At the scalar-relativistic r2SCAN level, a pair of neutral Ne and Xe atoms in vacuum (lowest-lying state found, taken as positive with the positive pole at Xe) shows a dipole moment at a separation of 3 Å of -0.14 D and a dipole moment at a separation of 3.25 Å of -0.06 D.